Computed values

reactant complex of the gas-phase protolysis Ta(N(CH3)2)5 + N2H4 → Ta(N(CH3)2)4(NH2NH) + HN(CH3)2, singlet by ωB97X-D3(BJ) => length of the Ta–N bond that is cleaved in the reaction 2.07 Å, MBO(Ta–N) for the bond broken during the reaction 1.01, length of the H–N bond that is cleaved in the reaction 1.01 Å, MBO(H–N) for the bond broken during the reaction 0.97, Ta-N internuclear distance for the bond formed in going from reactants to products 2.45 Å, MBO of the Ta–N bond that forms in the reaction 0.40
product complex of the gas-phase protolysis Ta((CH3)3CN)(N(CH3)2)3 + HCOOH → Ta((CH3)3CN)(N(CH3)2)2(HCOO) + HN(CH3)2, singlet by ωB97X-D3(BJ) => length of the Ta–N bond that is cleaved in the reaction 2.40 Å, MBO(Ta–N) for the bond broken during the reaction 0.35, length of the H–O bond that is cleaved in the reaction 2.47 Å, MBO(H–O) for the bond broken during the reaction 0.00, Ta-O internuclear distance for the bond formed in going from reactants to products 2.26 Å, MBO of the Ta–O bond that forms in the reaction 0.78